DFT results

cubic potassium calcium beryllium fluoride (K<sub>2</sub>CaBeF<sub>6</sub>) (Fm-3m) / r2SCAN0 / E<sub>form</sub>: -3.5 eV per atom